Computed values

Q: What does r2SCAN meta-GGA give for Ru 3d in orthorhombic Mo2RuB2 (space group Pnnm) (reference: ruthenium, in space group 194)?
A: The binding energy from the Fermi level is 280.03 eV, the binding energy shift is 0.03 eV, the initial state part of the shift is 0.03 eV and the screening part of the shift is 0.00 eV.

Q: What does r2SCAN meta-GGA give for S 2p in orthorhombic Cu3SbS4 (space group Pmn21) (reference: 2H-TaS2, in space group 194)?
A: The binding energy from the Fermi level is 162.06 eV, the binding energy shift is 1.25 eV, the initial state part of the shift is 1.38 eV and the screening part of the shift is -0.13 eV.

Task: estimate the r2SCAN meta-GGA result for Co 2p in D03 Fe3Co (reference: CoTe2, in space group 164).
Answer: binding energy from the Fermi level 778.74 eV, binding energy shift 0.68 eV, initial state part of the shift 0.77 eV and screening part of the shift -0.09 eV

Task: estimate the r2SCAN meta-GGA result for Pd 3d in B19 TiPd (space group Pmma) (reference: palladium, in space group 225).
Answer: binding energy from the Fermi level 336.74 eV, binding energy shift 1.66 eV, initial state part of the shift 1.19 eV and screening part of the shift 0.47 eV

Q: What does HSE06 hybrid DFT give for Rh 3d5/2 in cubic Laves phase LaRh2?
A: The binding energy from the Fermi level is 304.69 eV.

Task: estimate the r2SCAN meta-GGA result for the Cu 2p core level of Mg11Cu4In9 (space group Cmmm) (reference: copper, in space group 225).
Answer: binding energy from the Fermi level 933.40 eV, binding energy shift 0.70 eV, initial state part of the shift 0.50 eV and screening part of the shift 0.20 eV

Task: estimate the HSE06 hybrid DFT result for Pd 3d5/2 in tetragonal LaPd2Si2 (space group I4/mmm).
Answer: binding energy from the Fermi level 334.32 eV

Task: estimate the r2SCAN meta-GGA result for Sn 3d in orthorhombic Ru2Zn3Sn2 (space group Pnma) (reference: white tin, in space group 141).
Answer: binding energy from the Fermi level 484.90 eV, binding energy shift 0.00 eV, initial state part of the shift -0.24 eV and screening part of the shift 0.24 eV